First-principles data

cubic ZrO2 (space group Fm-3m); PBE; conduction-band effective mass: 0.82 m0